Simulation summary

r2SCAN predicts that hexagonal MoGaAl₄ [No. 182] has a R at λ = 450 nm of 57 %, a R at λ = 550 nm of 60 %, a R at λ = 633 nm of 56 % and a R at λ = 650 nm of 55 %.
r2SCAN gives rhombohedral Ba₂SrMg₂In₂ [No. 166] a R at λ = 450 nm of 51 %, a R at λ = 550 nm of 56 %, a R at λ = 633 nm of 59 % and a R at λ = 650 nm of 59 %.
r2SCAN predicts that Pt2RhIn [I-4m2] has a R at λ = 450 nm of 59 %, a R at λ = 550 nm of 64 %, a R at λ = 633 nm of 61 % and a R at λ = 650 nm of 60 %.
r2SCAN predicts that monoclinic HfTiN [No. 12] has a R at λ = 450 nm of 42 %, a R at λ = 550 nm of 44 %, a R at λ = 633 nm of 47 % and a R at λ = 650 nm of 47 %.